Calculations on an O atom (neighbours Ga at 1.84 Å (which has 4 O), Ga at 1.89 Å (4 O), Ga at 1.95 Å (5 O); 2.71 Å from the defect) at an O vacancy (charge 0; the missing O was bonded to 3 Ga; nearest metals Ga at 1.5 Å, Ga at 1.8 Å, Ga at 2.4 Å, Ga at 2.9 Å and In at 3.6 Å) in amorphous In-Ga-O with In:Ga = 1:5 with r2SCAN meta-GGA (remark: not checked against measurements; a learned potential made the glass; with the core hole its sign may differ) yield an initial-state O 1s binding-energy shift (relative to its element's mean in the defect-free film) of 1.08 eV and an initial-state O 1s binding-energy shift (relative to the same atom without the defect) of 0.45 eV.
With r2SCAN meta-GGA, we obtain for an O atom (bonded to 4 In; to 3 In without the defect; 3.81 Å from the defect) at an O vacancy (charge 0; the missing O was bonded to 4 In; nearest metals In at 1.7 Å, In at 1.9 Å, In at 2.3 Å, In at 2.4 Å and Ga at 3.5 Å) in amorphous In-Ga-O with In:Ga = 2:1 (remark: not checked against measurements; a learned potential made the glass; it may ionize in a larger cell; with the core hole its sign may differ) an initial-state O 1s binding-energy shift (relative to its element's mean in the defect-free film) of -0.07 eV and an initial-state O 1s binding-energy shift (relative to the same atom without the defect) of 0.34 eV.
Calculations on an O atom (bonded to 1 In, 1 Ga and 1 Zn; to 1 In, 1 Ga and 2 Zn without the defect; 1.81 Å from the defect) at interstitial H (charge -1; as a hydroxyl; nearest metals Zn at 2.5 Å, Zn at 2.5 Å, Zn at 2.7 Å, Ga at 2.8 Å and In at 3.1 Å) in In-Ga-Zn oxide (amorphous, 1:1:2 metal atomic ratio) with r2SCAN meta-GGA (remark: not checked against measurements; a learned potential made the glass; it may ionize in a larger cell; metals trap two of the electrons, and in HSE06 such forms are almost never as stable as charge +1; includes a lasting rearrangement of the glass; without the cell's charged background, about 0.2 eV higher per unit of positive charge; with the core hole its sign may differ) yield an initial-state O 1s binding-energy shift (relative to its element's mean in the defect-free film) of 0.05 eV and an initial-state O 1s binding-energy shift (relative to the same atom without the defect) of -0.43 eV.
Calculations on an O atom (bonded to 3 Zn; 3.64 Å from the defect) at an O vacancy holding one H (charge +1; as H on metal; the missing O was bonded to 1 Ga and 3 Zn; nearest metals Ga at 1.8 Å, Zn at 2.0 Å, Zn at 2.3 Å, Zn at 2.8 Å and Ga at 3.4 Å) in In-Ga-Zn oxide (amorphous, 1:3:6 metal atomic ratio) with r2SCAN meta-GGA (remark: not checked against measurements; a learned potential made the glass; without the cell's charged background, about 0.2 eV higher per unit of positive charge; with the core hole its sign may differ) yield an initial-state O 1s binding-energy shift (relative to its element's mean in the defect-free film) of -0.67 eV and an initial-state O 1s binding-energy shift (relative to the same atom without the defect) of 0.17 eV.
With r2SCAN meta-GGA, we obtain for an O atom (neighbours Ga at 1.88 Å (which has 4 O), Zn at 1.99 Å (4 O), Zn at 2.08 Å (5 O), Zn at 2.20 Å (4 O); 2.79 Å from the defect) at an O vacancy (charge 0; the missing O was bonded to 2 In and 2 Zn; nearest metals Zn at 1.4 Å, In at 1.8 Å, Zn at 2.3 Å, In at 3.1 Å and Zn at 3.2 Å) in amorphous In-Ga-Zn oxide (In:Ga:Zn = 1:3:2) (remark: not checked against measurements; a learned potential made the glass; with the core hole its sign may differ) an initial-state O 1s binding-energy shift (relative to its element's mean in the defect-free film) of 0.43 eV and an initial-state O 1s binding-energy shift (relative to the same atom without the defect) of 0.47 eV.
Calculations on an O atom (bonded to 1 Ga and 3 Zn; 2.74 Å from the defect) at an O vacancy with one H 3.8 Å away (charge -1; as H on metal; the missing O was bonded to 2 Ga and 1 Zn; the metals nearest to the vacant site are Zn at 1.7 Å, Ga at 1.8 Å, Zn at 2.1 Å, Zn at 2.4 Å and Zn at 2.8 Å) in amorphous Ga-Zn oxide (Ga:Zn = 1:2) with r2SCAN meta-GGA (remark: not checked against measurements; a learned potential made the glass; metals trap two of the electrons, and in HSE06 such forms are almost never as stable as charge +1; without the cell's charged background, about 0.2 eV higher per unit of positive charge; with the core hole its sign may differ) yield an initial-state O 1s binding-energy shift (relative to its element's mean in the defect-free film) of 0.95 eV and an initial-state O 1s binding-energy shift (relative to the same atom without the defect) of 0.40 eV.
Calculations on an O atom (bonded to 1 In and 3 Zn; 3.55 Å from the defect) at interstitial H (charge -1; as H on metal; nearest metals In at 1.8 Å, In at 1.9 Å, Zn at 2.9 Å, Zn at 3.0 Å and Zn at 3.2 Å) in amorphous In-Zn-O with In:Zn = 1:1 with r2SCAN meta-GGA (remark: not checked against measurements; a learned potential made the glass; usually not the lowest form at this charge; without the cell's charged background, about 0.2 eV higher per unit of positive charge; with the core hole its sign may differ) yield an initial-state O 1s binding-energy shift (relative to its element's mean in the defect-free film) of 0.32 eV and an initial-state O 1s binding-energy shift (relative to the same atom without the defect) of -0.01 eV.
Calculations on an O atom (bonded to 3 In; 3.62 Å from the defect) at an O vacancy holding one H (charge -1; as H on metal; the missing O was bonded to 3 In and 1 Zn; nearest metals In at 1.7 Å, Zn at 1.7 Å, In at 2.1 Å, In at 2.5 Å and Ga at 3.6 Å) in amorphous InGaZnO4 with r2SCAN meta-GGA (remark: not checked against measurements; a learned potential made the glass; it may ionize in a larger cell; metals trap two of the electrons, and in HSE06 such forms are almost never as stable as charge +1; without the cell's charged background, about 0.2 eV higher per unit of positive charge; with the core hole its sign may differ) yield an initial-state O 1s binding-energy shift (relative to its element's mean in the defect-free film) of -0.56 eV and an initial-state O 1s binding-energy shift (relative to the same atom without the defect) of -0.14 eV.
With r2SCAN meta-GGA, we obtain for an O atom (bonded to 1 Ga and 2 Zn; to 2 Ga and 2 Zn without the defect; 2.59 Å from the defect) at an O vacancy with one H 3.9 Å away (charge -1; as H on metal; the missing O was bonded to 2 Ga and 2 Zn; the metals nearest to the vacant site are Ga at 1.4 Å, Ga at 1.7 Å, Ga at 2.1 Å, Ga at 3.0 Å and Ga at 3.6 Å) in amorphous Ga-Zn-O with Ga:Zn = 5:1 (remark: not checked against measurements; a learned potential made the glass; metals trap two of the electrons; without the cell's charged background, about 0.2 eV higher per unit of positive charge; with the core hole its sign may differ) an initial-state O 1s binding-energy shift (relative to its element's mean in the defect-free film) of -0.97 eV and an initial-state O 1s binding-energy shift (relative to the same atom without the defect) of -0.44 eV.
With r2SCAN meta-GGA, we obtain for an O atom (bonded to 2 In and 2 Ga; 3.51 Å from the defect) at an O vacancy with two H 2.1 and 4.1 Å away (charge +2; as one H on metal and a hydroxyl; the missing O was bonded to 1 In and 2 Ga; the metals nearest to the vacant site are Ga at 2.4 Å, In at 2.5 Å, Ga at 2.6 Å, In at 3.2 Å and In at 3.3 Å) in In-Ga-Zn oxide (amorphous, 3:2:1 metal atomic ratio) (remark: not checked against measurements; a learned potential made the glass; without the cell's charged background, about 0.2 eV higher per unit of positive charge; with the core hole its sign may differ) an initial-state O 1s binding-energy shift (relative to its element's mean in the defect-free film) of 0.11 eV and an initial-state O 1s binding-energy shift (relative to the same atom without the defect) of 0.26 eV.
With r2SCAN meta-GGA, we obtain for an O atom (bonded to 2 In and 1 Ga; 3.26 Å from the defect) at an O vacancy holding one H (charge +1; as H on metal; the missing O was bonded to 3 In and 1 Ga; nearest metals In at 2.3 Å, In at 2.4 Å, Ga at 2.4 Å, In at 2.5 Å and Ga at 2.8 Å) in In-Ga-Zn oxide (amorphous, 2:3:1 metal atomic ratio) (remark: not checked against measurements; a learned potential made the glass; without the cell's charged background, about 0.2 eV higher per unit of positive charge; with the core hole its sign may differ) an initial-state O 1s binding-energy shift (relative to its element's mean in the defect-free film) of -0.22 eV and an initial-state O 1s binding-energy shift (relative to the same atom without the defect) of -0.08 eV.
With r2SCAN meta-GGA, we obtain for an O atom (bonded to 1 Ga and 3 Zn; 3.76 Å from the defect) at interstitial H (charge -1; as a hydroxyl; nearest metals Zn at 2.4 Å, Ga at 2.4 Å, In at 2.6 Å, In at 2.8 Å and Zn at 3.0 Å) in In-Ga-Zn oxide (amorphous, 2:1:3 metal atomic ratio) (remark: not checked against measurements; a learned potential made the glass; metals trap two of the electrons, and in HSE06 such forms are almost never as stable as charge +1; without the cell's charged background, about 0.2 eV higher per unit of positive charge; with the core hole its sign may differ) an initial-state O 1s binding-energy shift (relative to its element's mean in the defect-free film) of 0.05 eV and an initial-state O 1s binding-energy shift (relative to the same atom without the defect) of -0.09 eV.
With r2SCAN meta-GGA, we obtain for an O atom (bonded to 4 Zn; 3.09 Å from the defect) at interstitial H (charge -1; as a hydroxyl; nearest metals Zn at 2.4 Å, Zn at 2.6 Å, Zn at 2.7 Å, Zn at 2.7 Å and Zn at 2.7 Å) in amorphous Ga-Zn-O with Ga:Zn = 1:5 (remark: not checked against measurements; a learned potential made the glass; metals trap two of the electrons, and in HSE06 such forms are almost never as stable as charge +1; includes a lasting rearrangement of the glass; without the cell's charged background, about 0.2 eV higher per unit of positive charge; with the core hole its sign may differ) an initial-state O 1s binding-energy shift (relative to its element's mean in the defect-free film) of -0.10 eV and an initial-state O 1s binding-energy shift (relative to the same atom without the defect) of -0.28 eV.
With r2SCAN meta-GGA, we obtain for an O atom (bonded to 4 In; to 3 In without the defect; 2.74 Å from the defect) at an O vacancy with one H 2.5 Å away (charge -1; as H on metal; the missing O was bonded to 2 In and 1 Ga; the metals nearest to the vacant site are In at 1.4 Å, Ga at 1.6 Å, In at 2.2 Å, In at 3.2 Å and In at 3.5 Å) in In-Ga-Zn oxide (amorphous, 10:1:1 metal atomic ratio) (remark: not checked against measurements; a learned potential made the glass; metals trap two of the electrons, and in HSE06 such forms are almost never as stable as charge +1; without the cell's charged background, about 0.2 eV higher per unit of positive charge; with the core hole its sign may differ) an initial-state O 1s binding-energy shift (relative to its element's mean in the defect-free film) of 0.23 eV and an initial-state O 1s binding-energy shift (relative to the same atom without the defect) of 0.39 eV.
Calculations on an O atom (bonded to 2 In and 1 Ga; 3.40 Å from the defect) at interstitial H (charge +1; as a hydroxyl; nearest metals Ga at 2.4 Å, Ga at 2.5 Å, In at 3.0 Å, Ga at 3.2 Å and Ga at 3.3 Å) in amorphous In-Ga-O with In:Ga = 1:2 with r2SCAN meta-GGA (remark: not checked against measurements; a learned potential made the glass; includes a lasting rearrangement of the glass; without the cell's charged background, about 0.2 eV higher per unit of positive charge; with the core hole its sign may differ) yield an initial-state O 1s binding-energy shift (relative to its element's mean in the defect-free film) of -0.37 eV and an initial-state O 1s binding-energy shift (relative to the same atom without the defect) of 0.10 eV.
With r2SCAN meta-GGA, we obtain for an O atom (bonded to 2 In and 1 Zn; 3.65 Å from the defect) at an O vacancy holding one H (charge -1; as H on metal; the missing O was bonded to 3 In and 1 Zn; nearest metals Zn at 1.7 Å, In at 1.9 Å, In at 2.0 Å, In at 2.4 Å and Ga at 3.7 Å) in In-Ga-Zn oxide (amorphous, 2:1:1 metal atomic ratio) (remark: not checked against measurements; a learned potential made the glass; it may ionize in a larger cell; metals trap two of the electrons, and in HSE06 such forms are almost never as stable as charge +1; without the cell's charged background, about 0.2 eV higher per unit of positive charge; with the core hole its sign may differ) an initial-state O 1s binding-energy shift (relative to its element's mean in the defect-free film) of -0.20 eV and an initial-state O 1s binding-energy shift (relative to the same atom without the defect) of 0.14 eV.